1. gas-phase dissociative ionization e⁻ + NbF4(NHMe) → NbF3(NHMe) + F⁺ + 2 e⁻: r2SCAN-D4//ωB97X-D3(BJ) (remark: not checked against measurements) 0 K thermochemical threshold energy 23.11 eV